bare a-Al2O3, reaction Ru(EtCp)2 → Ru(EtCp)* + EtCp* (Ru(EtCp)2 = bis(ethylcyclopentadienyl)ruthenium), surface cell area 1.11 nm² by ωB97M-V//r2SCAN+rVV10 (remark: r2SCAN+rVV10 missed its lab check on barriers; one patch of a glass that a learned potential made; the saddle covers only part of the step) => E_TS relative to the separated reactants 0.69 eV
bare W(110), reaction Hf(NEtMe)4 → C12H31HfN4* + H* (by C-H scission; Hf(NEtMe)4 = tetrakis(ethylmethylamido)hafnium) at a full inhibitor layer of (dimethylamino)trimethylsilane (bound by SiMe3(NMe2) → SiC5H14N* + ½ H2; 2.0 per nm²), less one molecule per cell,, 1.48 nm² cell by rev-vdW-DF2//r2SCAN+rVV10 (remark: not checked against measurements) => E_TS relative to the separated reactants -1.21 eV, reaction barrier from the adsorbed state 0.44 eV, change in transition-state energy on inhibition, inhibited minus uninhibited, most favourable site on each surface 1.61 eV, ΔE_r for forming the adsorbed products from the non-interacting reactants -2.74 eV
a-SiO2 with OH:Si = 1:6 (Si36O75H6 cell), reaction Si-OH + H2O → Si-OH + H2O of one molecule with one Si-OH bond, for a single site chosen for its low-energy transition state, bond length 1.62 Å, the Si under attack bound to 4 O and the departing O to 1 H and 1 Si at 114° to that bond by PBE0-D3(BJ) on r2SCAN+rVV10 geometries (remark: barely checked against measurements; the glass is a bond-switching model; probably about 0.2 eV too low, to judge by coupled cluster on molecules; the highest of 2 saddles) => saddle-point energy (isolated molecule + pristine glass taken as zero) 0.72 eV, E_a (from the molecule's lowest state next to the bond) 1.49 eV
OH-terminated amorphous SiO2 (4.1 OH nm⁻²), reaction Ru(PhEt)(Et-chd) → Ru(PhEt)* + Et-chd (Ru(PhEt)(Et-chd) = (1-ethyl-1,4-cyclohexadiene)(ethylbenzene)ruthenium) at a full inhibitor layer of trimethoxy(propyl)silane (bound by Si(nPr)(OMe)3 + H* → SiC5H13O2* + CH4O; 2.8 per nm²), surface cell area 1.45 nm² by r2SCAN+rVV10 (remark: not checked against measurements; from a constrained structure, not a true saddle; one patch of a glass that a learned potential made; the slab has a lower form) => E_TS relative to the separated reactants 5.40 eV, change in transition-state energy on inhibition, inhibited minus uninhibited, most favourable site on each surface 5.09 eV
hydrogenated amorphous silicon carbonitride (SiCN:H) with 21% H (modelled as Si46N32C26H28), reaction Si-N + H2O → Si-OH + H-N of one molecule with one Si-N bond, at one 1.81 Å bond picked as typical, with the attacked Si bonded to 3 N and 1 C, and the leaving N to 3 Si at angles of 113° and 121° to the bond by PBE0-D3(BJ) on r2SCAN+rVV10 geometries (remark: barely checked against measurements; the glass is a bond-switching model; other bonds change too; this glass's gap and easiest reactions may be those of defects; probably about 0.2 eV too low, to judge by coupled cluster on molecules; the highest of 2 saddles) => saddle-point energy (isolated molecule + pristine glass taken as zero) 1.54 eV, E_a (from the molecule's lowest state next to the bond) 1.93 eV
bare Ru(0001) surface, reaction CoCp(CO)2 → Co(C5H5)(CO)* + CO* (CoCp(CO)2 = dicarbonyl(cyclopentadienyl)cobalt) at a full inhibitor layer of butanethiol (bound by BuSH → C4H9S* + ½ H2; 5.7 per nm²), surface cell area 1.57 nm² by optB88-vdW//r2SCAN+rVV10 (remark: not checked against measurements; a spectator ligand has slipped on or left its metal; the inhibitors move aside, over an unknown barrier; the top may be a constrained point on the way into the layer) => E_TS relative to the separated reactants 2.37 eV, reaction barrier from the adsorbed state 2.89 eV
Cu2O(100) with 5.6 bridging OH per nm² (a model of copper's native oxide), reaction [C4H9S]* + MoCl5 → Cl* + [C4H9S]MoCl4 at a full inhibitor layer of butanethiol (bound by BuSH + OH* → C4H9S* + H2O; 5.6 per nm²), less one molecule per cell,, 1.43 nm² cell by optB88-vdW//r2SCAN+rVV10 (remark: not checked against measurements; from a constrained structure, not a true saddle; the products lie above the transition state) => E_TS relative to the separated reactants 0.15 eV
bare C54-TiSi2(001), reaction Hf(NMe2)4 → C8H23HfN4* + H* (by C-H scission; Hf(NMe2)4 = tetrakis(dimethylamido)hafnium) at a full inhibitor layer of aniline (bound by aniline → C6H6N* + H*; 4.5 per nm²), 1.57 nm² cell by optB88-vdW//r2SCAN+rVV10 (remark: not checked against measurements; a higher saddle may lie on the way; the inhibitors move aside, over an unknown barrier; the slab has a lower form) => E_TS relative to the separated reactants 2.04 eV, reaction barrier from the adsorbed state 2.88 eV, change in transition-state energy on inhibition, inhibited minus uninhibited, most favourable site on each surface 4.34 eV
amorphous SiBCN containing 8 atomic percent hydrogen (modeled as Si28B24N54C8H10), reaction Si-N + NH3 → Si-NH2 + H-N of one molecule with one Si-N bond, attack on Si bonded to 4 N, cleaving one typical 1.75 Å bond to N that links 3 Si, at 99° and 125° to that bond by r2SCAN on r2SCAN+rVV10 geometries (remark: barely checked against measurements; the glass is a bond-switching model; this glass's gap and easiest reactions may be those of defects; probably about 0.2 eV too low, to judge by coupled cluster on molecules; the attacked bond doesn't fully break) => saddle-point energy (isolated molecule + pristine glass taken as zero) 4.35 eV, E_a (from the molecule's lowest state next to the bond) 4.74 eV
OH-terminated amorphous HfO2 (6.7 OH nm⁻²), reaction O-H* + MoO2Cl2 → O-MoO2Cl* + HCl at a full inhibitor layer of butylphosphonic acid (bound by BuPO3H2 + OH* → PC4H10O3* + H2O; 3.3 per nm²), less one molecule per cell,, surface cell area 1.19 nm² by optB88-vdW//r2SCAN+rVV10 (remark: not checked against measurements; one patch of a glass that a learned potential made) => E_TS relative to the separated reactants -0.22 eV, reaction barrier from the adsorbed state 0.85 eV, change in transition-state energy on inhibition, inhibited minus uninhibited, most favourable site on each surface 0.75 eV, ΔE_r for forming the adsorbed products from the non-interacting reactants -0.52 eV, net reaction energy with reactants and products at infinite separation -0.45 eV
amorphous SiOCN containing 11 atomic percent hydrogen (modeled as Si40O40N18C10H14), reaction Si-C + HF → Si-F + H-C of one molecule with one Si-C bond, average of 3 typical bonds by rev-vdW-DF2 on r2SCAN+rVV10 geometries (remark: barely checked against measurements; the glass is a bond-switching model; probably about 0.2 eV too low, to judge by coupled cluster on molecules) => saddle-point energy (isolated molecule + pristine glass taken as zero) 1.48 eV, E_a (from the molecule's lowest state next to the bond) 1.41 eV
bare Mo(110) surface, reaction [C4H7O]* + Ru(tmm)(CO)3 → [C4H7O]Ru(tmm)(CO)2* + CO (Ru(tmm)(CO)3 = tricarbonyl(trimethylenemethane)ruthenium) at a full inhibitor layer of butanal (bound by butanal → C4H7O* + ½ H2; 5.9 per nm²), less one molecule per cell,, surface cell area 1.54 nm² by r2SCAN+rVV10 (remark: not checked against measurements; from a constrained structure, not a true saddle) => E_TS relative to the separated reactants 2.72 eV, reaction barrier from the adsorbed state 3.10 eV
amorphous Si3N4 with 4.3×10¹⁴ cm⁻² NH2 and 4.3×10¹⁴ cm⁻² NH, reaction [C5H7O2]* + Ti(NMe2)4 → NMe2* + [C5H7O2]Ti(NMe2)3 (Ti(NMe2)4 = tetrakis(dimethylamido)titanium) at a full inhibitor layer of acetylacetone (enol) (bound by Hacac + NH2* → C5H7O2* + NH3; 3.4 per nm²), less one molecule per cell,, surface cell area 1.16 nm² by r2SCAN+rVV10 (remark: not checked against measurements; from a constrained structure, not a true saddle; its edge-sharing tetrahedra may be unusually reactive; one patch of a glass that a learned potential made; the slab has a lower form) => E_TS relative to the separated reactants 3.21 eV, reaction barrier from the adsorbed state 3.87 eV
bare Co(0001) surface, reaction [C6H5N]H* + Hf(NMe2)4 → [C6H5N]Hf(NMe2)3* + HNMe2 (Hf(NMe2)4 = tetrakis(dimethylamido)hafnium) at a full inhibitor layer of aniline (bound by aniline → C6H6N* + ½ H2; 2.0 per nm²), less one molecule per cell,, surface cell area 1.47 nm² by optB88-vdW//r2SCAN+rVV10 (remark: not checked against measurements) => E_TS relative to the separated reactants -0.77 eV, reaction barrier from the adsorbed state 0.58 eV, ΔE_r for forming the adsorbed products from the non-interacting reactants -1.70 eV, net reaction energy with reactants and products at infinite separation -1.08 eV
bare Pt(111), reaction Ru(tmm)(CO)3 → Ru(tmm)(CO)2* + CO* (Ru(tmm)(CO)3 = tricarbonyl(trimethylenemethane)ruthenium) at a full inhibitor layer of butanethiol (bound by BuSH → C4H9S* + ½ H2; 5.4 per nm²), less one molecule per cell,, 1.67 nm² cell by rev-vdW-DF2//r2SCAN+rVV10 (remark: not checked against measurements; a higher saddle may lie on the way; from a constrained structure, not a true saddle) => E_TS relative to the separated reactants 0.33 eV, reaction barrier from the adsorbed state 0.85 eV, change in transition-state energy on inhibition, inhibited minus uninhibited, most favourable site on each surface 3.33 eV
hydroxylated monoclinic ZrO2(-111), with 4.5 bridging OH per nm², reaction Ru(tmm)(CO)3 → Ru(tmm)(CO)2* + CO (Ru(tmm)(CO)3 = tricarbonyl(trimethylenemethane)ruthenium) at a full inhibitor layer of acetylacetone (enol) (bound by Hacac + OH* → C5H7O2* + H2O; 3.0 per nm²), less one molecule per cell,, 1.33 nm² cell by optB88-vdW//r2SCAN+rVV10 (remark: not checked against measurements; a spectator ligand has slipped on or left its metal; the reference layer relaxed to a lower form) => E_TS relative to the separated reactants 1.11 eV, reaction barrier from the adsorbed state 1.87 eV, change in transition-state energy on inhibition, inhibited minus uninhibited, most favourable site on each surface 0.47 eV, ΔE_r for forming the adsorbed products from the non-interacting reactants 0.80 eV, net reaction energy with reactants and products at infinite separation 1.03 eV
TiN(100) (clean surface), reaction [C4H7O]* + Mo(PhEt)2 → [C4H7O]Mo(PhEt)* + PhEt (Mo(PhEt)2 = bis(ethylbenzene)molybdenum) at a full inhibitor layer of butanal (bound by butanal → C4H7O* + ½ H2; 5.6 per nm²), surface cell area 1.78 nm² by r2SCAN+rVV10 (remark: not checked against measurements; a higher saddle may lie on the way; from a constrained structure, not a true saddle) => E_TS relative to the separated reactants 4.05 eV
a-SiCN:H with 39 at.% H (modeled as Si36N22C28H54), reaction Si-N + HCl → Si-Cl + H-N of one molecule with one Si-N bond, single representative site, d(Si–N) = 1.77 Å, attacked Si coordination: 3 N + 1 C, leaving N coordination: 3 Si, ∠Si–N–Si = 118° and 122° to the breaking bond by PBE0-D3(BJ) on r2SCAN+rVV10 geometries (remark: barely checked against measurements; the glass is a bond-switching model; probably about 0.2 eV too low, to judge by coupled cluster on molecules; the highest of 2 saddles) => saddle-point energy (isolated molecule + pristine glass taken as zero) 0.29 eV
bare Cu(111) surface, reaction CoCp2 → Co(C5H5)* + C5H5* (CoCp2 = bis(cyclopentadienyl)cobalt) at a full inhibitor layer of aniline (bound by aniline → C6H6N* + ½ H2; 5.4 per nm²), less one molecule per cell,, surface cell area 1.48 nm² by r2SCAN+rVV10 (remark: not checked against measurements; a surface atom is drawn up, over an unknown barrier; from a constrained structure, not a true saddle) => E_TS relative to the separated reactants 3.10 eV, reaction barrier from the adsorbed state 3.85 eV, change in transition-state energy on inhibition, inhibited minus uninhibited, most favourable site on each surface 2.95 eV
Si(100)-(2×1) with H-Si-Si-H surface dimers (one H per dimer atom), reaction Si-H* + RuO4 → Si-(RuO4·H)*, surface cell area 1.18 nm² by HSE06-D3(BJ)//r2SCAN+rVV10 (remark: r2SCAN+rVV10 missed its lab check on barriers; a lower path may exist) => E_TS relative to the separated reactants -0.22 eV
OH-terminated wz-CoO(0001), 5.7 bridge-bonded OH per nm², a model for cobalt's native oxide, reaction MoF6 → MoF5* + F*, surface cell area 1.40 nm² by rev-vdW-DF2//r2SCAN+rVV10 (remark: r2SCAN+rVV10 missed its lab check on barriers; a higher saddle may lie on the way; a lower path may exist; other bonds change too; the saddle may be that of another motion; this method nearly closes the oxide's gap) => E_TS relative to the separated reactants -2.37 eV